{"compound": "amorphous InGaZnO4 of low density (4.75 g/cm³)", "system": "O atom (bonded to 1 Ga and 2 Zn at 1.81 to 1.92 Å) (the lower in coupling of 2 such), defect-free, quenched sample 4", "method": "r²SCAN with semicore states", "remark": "such values missed their lab check; a learned potential made the glass", "¹⁷O quadrupole coupling constant (C_Q) [MHz]": 3.91}